First-principles data

formula & symmetry & method & total magnetic moment per atom [μB/atom] \\
\hline
LiS4Cl & C2, monoclinic & r2SCAN+rVV10 & 0.00 \\
calcium iridium boride (CaIr2B2) & Fddd, orthorhombic & r2SCAN+rVV10 & 0.00 \\
cubic Tl2SiF6 & Fm-3m & DFT-HSE06 & 0.00 \\
Ta2GeC & P6_3/mmc, hexagonal & DFT-r2SCAN & 0.00 \\
mercury platinum sulfide (HgPt4S5) & P2/c, monoclinic & r2SCAN+rVV10 & 0.00 \\
zirconium ruthenium nitride (Zr2RuN2) & I4/mmm, tetragonal & DFT-r2SCAN & 0.00 \\
Lu2NiIr & Fm-3m & DFT-PBEsol & 0.00 \\
LaTiN2 & P4/nmm & DFT-PBEsol & 0.00 \\
potassium lithium oxide (KLiO) & P2_13, cubic & r2SCAN+rVV10 & 0.00 \\
lanthanum cobalt silicide (LaCoSi) & P4/nmm, tetragonal & DFT-r2SCAN & 0.00 \\
thallous telluride & Fm-3m, cubic & DFT-HSE06 & 0.00 \\
lead(II) titanate & P4mm, tetragonal & DFT (LDA) & 0.00 \\
barium strontium calcium oxide (BaSr4CaO6) & P3m1, trigonal & DFT-HSE06 & 0.00 \\
(HF)4(ClF) & I4, tetragonal & r2SCAN+D4 & 0.00 \\
Sn4Sb2Se & R-3m & vdW-DF-cx & 0.00 \\
LaPt2Ag3 & P6/mmm & DFT-r2SCAN & 0.00 \\